Simulation summary

| compound | symmetry | case | theory | remark | result | measured |
|---|---|---|---|---|---|---|
| PuNiC<sub>2</sub> (010) | Amm2 | 6.8-Å-thick slab | rVV10 | - | density of states within about 0.2 eV of the Fermi level 1.417 states/eV per atom; spin polarisation near the Fermi level 68.45 %; largest spin moment on one atom 4.610 μB | - |
| Ca2Cu2Ga | - | (100) film, about 8 Å thick, with Mg for the outermost Ca | DFT (PBEsol) | - | density of states within about 0.2 eV of the Fermi level 0.484 states/eV per atom | - |
| Zr<sub>2</sub>NiCu (010) | P2<sub>1</sub>/m | 8.3-Å-thick slab | vdW-DF-C09 | - | density of states within about 0.2 eV of the Fermi level 0.984 states/eV per atom | - |
| CaScSe2 | R-3m | (11-20) surface, 7.9 Å film | DFT (r2SCAN) | - | density of states within about 0.2 eV of the Fermi level 0.588 states/eV per atom | - |
| ScTaN<sub>2</sub> | P6<sub>3</sub>/mmc | - | DFT (r2SCAN) | - | density of states within about 0.2 eV of the Fermi level 0.019 states/eV per atom | - |
| BaFe<sub>2</sub>H<sub>6</sub> (10-11) | P6/mmm | 12.3-Å-thick slab | r2SCAN+rVV10 | - | density of states within about 0.2 eV of the Fermi level 0.133 states/eV per atom; spin polarisation near the Fermi level -33.92 %; largest spin moment on one atom 2.687 μB | - |
| Ca<sub>2</sub>PdAu | - | film, in (110) orientation,, approximately 10 Å thick | DFT (PBEsol) | - | density of states within about 0.2 eV of the Fermi level 0.435 states/eV per atom | - |
| tetragonal Ga4Mn2Y(101) slab | I4/mmm | 4.0 Å thick film | DFT (r2SCAN) | - | density of states within about 0.2 eV of the Fermi level 0.523 states/eV per atom; spin polarisation near the Fermi level 16.54 %; largest spin moment on one atom 4.238 μB | - |
| ZrTaAg (100) | P4/nmm | 8.5-Å-thick slab | r2SCAN+rVV10 | - | density of states within about 0.2 eV of the Fermi level 0.862 states/eV per atom | - |
| YbCuSb<sub>2</sub> | - | film, in (100) orientation,, ~13 Å thick, outermost Yb replaced by Lu | DFT (LDA) | - | density of states within about 0.2 eV of the Fermi level 0.444 states/eV per atom | - |
| MgScRhZn | F-43m | - | BEEF-vdW | - | density of states within about 0.2 eV of the Fermi level 0.617 states/eV per atom; mean Fermi velocity 5.667 10⁵ m/s | - |
| Mn<sub>3</sub>Ge | Pm-3m | - | optPBE-vdW | - | density of states within about 0.2 eV of the Fermi level 1.113 states/eV per atom; mean Fermi velocity 1.861 10⁵ m/s; spin polarisation near the Fermi level 62.51 %; largest spin moment on one atom 1.664 μB | Mn3Ge (hexagonal, P63/mmc): ordered moment 2 μB (for Mn, neutron diffraction) |
| Hf<sub>6</sub>In<sub>5</sub>Sb (010) | Cmmm | 13.2-Å-thick slab | DFT (r2SCAN) | - | density of states within about 0.2 eV of the Fermi level 0.641 states/eV per atom | - |
| Ag<sub>8</sub>Al | I4/mmm | - | HISS | - | density of states within about 0.2 eV of the Fermi level 0.223 states/eV per atom | - |
| BaAu3Bi3 | P63/m | (0001) surface, 9.6 Å film | hybrid DFT (HSE06) | - | density of states within about 0.2 eV of the Fermi level 0.293 states/eV per atom | - |
| Ru3PtGeSi3 | P4mm | (110) surface, 4.2 Å film | r2SCAN+SOC | doubtful | density of states within about 0.2 eV of the Fermi level 0.502 states/eV per atom | - |
| PtBi<sub>2</sub>Se (11-20) | R-3m | 7.9-Å-thick slab | DFT (PBEsol) | - | density of states within about 0.2 eV of the Fermi level 0.500 states/eV per atom | - |
| Mg<sub>3</sub>HfAu<sub>4</sub> (110) | P4/mmm | 11.4-Å-thick slab | hybrid DFT (HSE06) | - | density of states within about 0.2 eV of the Fermi level 0.386 states/eV per atom | - |
| Ti<sub>2</sub>GaC MAX phase (10-10) | P6<sub>3</sub>/mmc | 5.3-Å-thick slab | DFT (LDA) | - | density of states within about 0.2 eV of the Fermi level 0.951 states/eV per atom | - |
| Ag<sub>2</sub>In<sub>2</sub>Sn | P4/mbm | - | hybrid DFT (HSE06) | doubtful | density of states within about 0.2 eV of the Fermi level 0.377 states/eV per atom | - |
| Ir | R-3m | - | vdW-DF-C09 | - | density of states within about 0.2 eV of the Fermi level 1.058 states/eV per atom; mean Fermi velocity 5.446 10⁵ m/s | - |
| UCoAs<sub>2</sub> (100) | P4/nmm | 7.8-Å-thick slab | DFT (r2SCAN) | - | density of states within about 0.2 eV of the Fermi level 0.765 states/eV per atom; spin polarisation near the Fermi level 46.60 %; largest spin moment on one atom 2.025 μB | - |
| SrPdAl<sub>3</sub> | - | film, in (100) orientation,, ~13 Å thick, outermost Al replaced by Sn | WC | - | density of states within about 0.2 eV of the Fermi level 0.503 states/eV per atom | - |
| Cu<sub>8</sub>Si (100) | I4/mmm | 15.0-Å-thick slab | DFT (r2SCAN) | - | density of states within about 0.2 eV of the Fermi level 0.289 states/eV per atom | - |
| NiCu2Al | I-4m2 | (100) surface, 5.4 Å film | DFT (r2SCAN) | doubtful | density of states within about 0.2 eV of the Fermi level 0.476 states/eV per atom | - |
| CrMnIrSi | F-43m | - | vdW-DF-cx | doubtful | density of states within about 0.2 eV of the Fermi level 0.283 states/eV per atom; mean Fermi velocity 2.323 10⁵ m/s; spin polarisation near the Fermi level 91.10 %; largest spin moment on one atom 2.677 μB | - |
| MoRu<sub>2</sub>Ni<sub>2</sub> (110) | I4mm | 5.5-Å-thick slab | DFT (PBEsol) | - | density of states within about 0.2 eV of the Fermi level 1.314 states/eV per atom | - |
| MnFeGe (001) | Pnma | 11.2-Å-thick slab | HISS | - | density of states within about 0.2 eV of the Fermi level 0.310 states/eV per atom; spin polarisation near the Fermi level 5.39 %; largest spin moment on one atom 4.107 μB | - |
| Co2AlSi2 | P-3m1 | (10-10) surface, 6.7 Å film | DFT (LDA) | - | density of states within about 0.2 eV of the Fermi level 0.508 states/eV per atom | - |
| CaNiIn<sub>2</sub> (001) | Cmcm | 11.3-Å-thick slab | AM05 | - | density of states within about 0.2 eV of the Fermi level 0.641 states/eV per atom | - |
| Nb<sub>2</sub>MoZn (110) | P4/mmm | 6.9-Å-thick slab | r2SCAN+SOC | - | density of states within about 0.2 eV of the Fermi level 0.890 states/eV per atom | - |
| CoPt<sub>4</sub>Cu<sub>5</sub> (100) | P-1 | 8.5-Å-thick slab | hybrid DFT (HSE06) | - | density of states within about 0.2 eV of the Fermi level 0.294 states/eV per atom; spin polarisation near the Fermi level -2.60 %; largest spin moment on one atom 2.526 μB | - |